As1 Nb2 P3 Ta2 [Cm, monoclinic]
functional: DFT-HSE06
energy of mixing from Nb4AsP3 and Ta4AsP3 in the Cm structure: -1.273 meV/atom